PBEsol gives Mn$_2$FeTe$_3$ (R32) (-0.75% biaxial strain in the (0001) plane) an electronic density of states near the Fermi level (within about 0.4 eV) of 1.025 states/eV per atom, a degree of spin polarisation around E$_F$ of -41.56 % and a highest spin moment of any atom of 3.578 Bohr magnetons.
r²SCAN+SOC gives TiCuAl$_4$ (Cmme) an electronic density of states near the Fermi level (within about 0.4 eV) of 0.548 states/eV per atom.
r2SCAN gives ordered Hf$_{0.125}$Ti$_{0.875}$Si (Cm) (-1.6% uniaxial strain along [010]) an electronic density of states near the Fermi level (within about 0.4 eV) of 0.364 states/eV per atom, a strain-induced change in total energy of 2.943 meV/atom and a stress along the uniaxial loading direction (positive for tension) of -3.611 GPa.
PBE+D3(BJ) gives Cu$_2$OSe (P-6m2) (at 6 GPa) an electronic density of states near the Fermi level (within about 0.4 eV) of 0.493 states/eV per atom, a degree of spin polarisation around E$_F$ of -14.43 % and a highest spin moment of any atom of 0.161 Bohr magnetons.
rSCAN gives CsCl-type MnHg (Pm-3m) an electronic density of states near the Fermi level (within about 0.4 eV) of 0.428 states/eV per atom and a highest spin moment of any atom of 4.346 Bohr magnetons. Experiment gives it an ordered moment of 3.9 μB (for Mn, neutron diffraction).
r2SCAN gives TaNb$_2$Ru$_9$ (P4/mmm) (-2.4% uniaxial strain along [110]) an electronic density of states near the Fermi level (within about 0.4 eV) of 1.057 states/eV per atom.
GFN1-xTB (tight binding) gives WMo2VS8 (Pmm2) (remark: doubtful: it relaxed to a cell whose proportions differ from the given one's by over 8%) an electronic density of states near the Fermi level (within about 0.4 eV) of 0.393 states/eV per atom, a G$_{Hill}$ of 22.43 GPa, a Young's modulus E in the Hill approximation of 58.54 GPa and a Poisson's ratio from the Hill-averaged bulk and shear moduli of 0.305.
PBE predicts that TiGeSi (P2) (at 12 GPa) has an electronic density of states near the Fermi level (within about 0.4 eV) of 0.347 states/eV per atom.
PBEsol predicts that iron(II,III) sulfide (Fe$_3$S$_4$) (Fd-3m) has an electronic density of states near the Fermi level (within about 0.4 eV) of 0.928 states/eV per atom, a degree of spin polarisation around E$_F$ of -35.33 % and a highest spin moment of any atom of 1.548 Bohr magnetons.
PW91 predicts that ordered Ba$_{0.75}$Sr$_{0.25}$Si$_2$ (Cmmm) has an electronic density of states near the Fermi level (within about 0.4 eV) of 0.528 states/eV per atom.
LAK gives HfV$_3$O$_8$ (P2/m) an electronic density of states near the Fermi level (within about 0.4 eV) of 0.389 states/eV per atom, a degree of spin polarisation around E$_F$ of 99.97 % and a highest spin moment of any atom of 1.299 Bohr magnetons.
GFN1-xTB (tight binding) predicts that TaW2MoS8 (P-6m2) has an electronic density of states near the Fermi level (within about 0.4 eV) of 0.236 states/eV per atom, a G$_{Hill}$ of 28.81 GPa, a Young's modulus E in the Hill approximation of 74.59 GPa, a C$_{11}$ of 176.6 GPa, a C$_{12}$ of 43.57 GPa and a C$_{13}$ of 13.82 GPa.
PBEsol gives MoGeSi (Pnma) (+2.4% biaxial strain in the (001) plane, other dimensions held) an electronic density of states near the Fermi level (within about 0.4 eV) of 0.127 states/eV per atom, a strain-induced change in total energy of 21.67 meV/atom and an average in-plane stress (tensile positive) of 9.398 GPa.
PBEsol gives FeNiO$_2$ (C2/m) (-2.25% uniaxial strain along [010]) (remark: doubtful) an electronic density of states near the Fermi level (within about 0.4 eV) of 0.699 states/eV per atom.
rVV10 gives Pb$_2$Si$_6$C$_7$Ge (P3m1) an electronic density of states near the Fermi level (within about 0.4 eV) of 0.137 states/eV per atom.
PBE predicts that PbSi$_5$C$_5$Sn (Cm) (remark: doubtful) has an electronic density of states near the Fermi level (within about 0.4 eV) of 0.230 states/eV per atom.